Computed values

| compound | space group | case | theory | remark | result | experiment |
|---|---|---|---|---|---|---|
| single copper atom substituted into the ruthenium lattice 2.1 Å beneath the (0001) face | - | - | RPBE on rescaled rev-vdW-DF2 geometries | the same calculation in rev-vdW-DF2 missed its lab check on pure metals | substitution energy of Cu for Ru relative to bulk Cu and bulk Ru 0.90 eV; energy change on moving the impurity to this site from an equivalent site 4.2 Å below the surface 0.12 eV | - |
| zirconium trialuminide (101) | No. 139 | outer planes as cut: Al/Zr/Al/Al at depths of 0.0/0.5/1.0/1.5 Å, axes: 4.0 × 4.0 × 17.3 Å | RPBE//rev-vdW-DF2 | not checked against measurements | electron work function 4.16 eV | ZrAl3 (phase not stated): work function 3.31 eV (1400 K, approximate) |
| unsupported (111) nanosheet comprising 10 cationic layers of orthorhombic Pca21-ZrO2 | - | polar c axis, F⁻ adsorption on the positive face and F-for-O substitution on the negative face, 1 of each per 46 Å² surface cell | LDA on r2SCAN+rVV10 geometries | not checked against measurements | surface energy σ (mean of both faces, relative to the crystal and free HF and H2O at 0 K) 0.96 J/m^2; E − E_ref (ref.: bulk monoclinic P21/c with isolated HF and H2O at 0 K) 176.6 meV per cation; bulk energy of the parent phase with respect to monoclinic P21/c bulk 40.1 meV per cation; energy change relative to the clean slab per surface charge pair added, with HF uptake and H2O release (negative if favourable) -4.209 eV; vacuum-level shift on going from the negatively to the positively polarised face 0.33 eV | - |
| gas-phase reaction between SiHCl3 and atomic H yielding SiCl3 and H2 by abstraction | - | - | transition-state theory with Eckart tunneling on ωB97M-V//ωB97X-D3(BJ) | - | log10 of the per-collision reaction probability at 100 °C in the high-pressure limit -4.0; log10 of the per-collision reaction probability at 200 °C in the high-pressure limit -3.6; log10 of the per-collision reaction probability at 300 °C in the high-pressure limit -3.2; log10 of the per-collision reaction probability at 400 °C in the high-pressure limit -3.0 | - |
| an extra Cu atom in amorphous Al3O3N | - | mean over cells' lowest sites | DD-PBE0 on r2SCAN geometries | not checked against measurements; a learned potential made the glass; charge or spin leaves the guest in some cells | (2+/+) defect level above the top of the valence band 1.98 eV | - |
| clean (111) surface of aluminum | - | recoil ejection of Al from the surface, kick along the outward normal to the Al atom, which has 9 Al-Al bonds to the surface and is outermost, 0.83 nm² cell at 0 K | r2SCAN molecular dynamics | this method missed its lab check on differences between elements' cohesive energies; from the kinematics of one elastic head-on hit from behind, so not a sputtering threshold | E_min for He ions to deliver the threshold recoil 9.79 eV; E_min for Ne ions to deliver the threshold recoil 4.50 eV; E_min for Ar ions to deliver the threshold recoil 4.58 eV; E_min for Kr ions to deliver the threshold recoil 5.98 eV; E_min for Xe ions to deliver the threshold recoil 7.79 eV; threshold electron energy for knock-on ejection 51.6 keV | - |
| NiSi (MnP-type), (101) twin boundary, P on Si site | - | solute coverage of one atom per 1.01 nm² | DFT-r2SCAN | not checked against measurements; the fracture surfaces are metastable | ΔW_sep per solute atom (Rice-Wang), solute at the most stable site of either fracture surface, negative for embrittlement -0.91 eV; change in work of separation per unit area (solute at its most stable site on either fracture surface) -0.14 J/m^2; free surface segregation energy E_seg (bulk NiSi substitutional reference, solute in its lowest-energy site on either fracture surface, exothermic negative) -1.11 eV | - |
| monolayer GaSe on a polar monolayer of α-In2Se3-type Ga2Se3 | - | 1×1 on 1×1 cells, the polar layer strained to fit, the polar layer's dipole towards GaSe, which lies on its fourfold side | HSE06 on r2SCAN+rVV10 geometries | not checked against measurements | calculated band gap 1.71 eV | - |
| Al2O3 in non-crystalline form | - | one Ne atom, at rest in the lowest-energy site of one cell, centered 2.51 Å from the nearest atom of the pristine glass, shortest contact Ne–O 2.57 Å | r2SCAN+rVV10 | a learned potential made the glass | Bader effective charge of neon -0.05 e; largest shift in position of a host atom 0.08 Å; energy cost of deforming the glass 0.04 eV | - |
| dysprosium-doped Hf0.5Zr0.5O2, antipolar orthorhombic phase (Pbca), 12.5% of cation sites doped, 3.12% of oxygen sites vacant as compensation | - | σ = 0, single SQS configuration, Hf14Zr14Dy4O62 | r2SCAN+rVV10 | - | V/N_cation 34.16 Å3 | - |
| the reaction BH2OCH(CH2N(CH3)2)(CH3)* → dmap* + BH2* on Ni(111) | - | dmap: 1-dimethylamino-2-propoxide | optB88-vdW//rev-vdW-DF2 | the same calculation in rev-vdW-DF2 missed its lab check | forward activation barrier from the adsorbed reactant 1.02 eV; transition-state level on the energy profile, with the gas-phase reactant as zero -0.70 eV | - |
| F-doped β-Ga2O3 (C2/m, 1.11% of O sites substituted, 6.3×10²⁰ cm⁻³) | - | periodic neutral impurity centers of C_s symmetry, first shell of 3 Ga with 1 in tetrahedral coordination, pristine r2SCAN lattice vectors, non-SOC calculation | TASK on r2SCAN geometries | not checked against measurements; another form is close in energy, and other methods may prefer it | impurity scattering potential for electrons (rms matrix element times cell volume) at q = 0.56 Å⁻¹ and 0.92 eV from the conduction band edge 55 eV Å³ | - |
| amorphous InGaZnO4 of low density (5.53 g/cm³) | - | O atom (bonded to 1 Ga and 2 Zn; 3.29 Å from the defect) at an O vacancy holding two H (charge 0; as two H on metals; the missing O was bonded to 1 Ga and 2 Zn; nearest metals Zn at 1.7 Å, Ga at 2.2 Å, Zn at 2.6 Å, Zn at 3.3 Å and Ga at 3.7 Å) | HSE06 on r2SCAN geometries | such values missed their lab check; a learned potential made the glass; includes a lasting rearrangement of the glass | ¹⁷O quadrupolar coupling constant C_Q 5.97 MHz | - |
| L12 Ag3In | - | r2SCAN-optimized geometry | PBEsol + Boltzmann transport with a constant relaxation time | the same calculation in r2SCAN missed its lab check on Hall coefficients for a constant mean free path | low-field ordinary Hall constant at 295 K (positive if hole-like) -0.157 ×10⁻¹⁰ m³/C | - |
| SiO2(101) (α-cristobalite, single SiOH: 4.9 nm⁻²) | - | Mo atom (in Cl3HMoO; bonded to O and 3 Cl, and to O of the surface) of the adsorbed product of the step O-MoCl4* + H2O → O-MoCl3(OH)* + HCl (earlier: MoCl5 binds at O-H and loses Cl as HCl), adsorbate coverage of 0.61 per nm² | HSE06 ΔSCF on r2SCAN+rVV10 geometries | not checked against measurements; the product may have lower forms; about the mean of a spin-split line; functionals disagree widely; less sure for a transition metal in a compound | core-level Mo 3d5/2 binding-energy shift (relative to Mo bonded to 6 C in gaseous hexacarbonylmolybdenum) 4.32 eV | - |
| Si–N bond cleavage by aqueous OH⁻ in the silicon nitride cluster model Si(OH)3-NHSiH3 | - | 3 extra explicit H2O, [etchant] = 1 M, associative pathway | DLPNO-CCSD(T)/CBS//B3LYP-D4 plus ωB97M-V/SMD solvation | this method missed its lab check; the change with temperature is unreliable; ωB97M-V's Si-N barriers are far below those from measured etch rates | log10(k_Eyring/s⁻¹) per bond at 80 °C with 1 mol/L etchant 3.6 | - |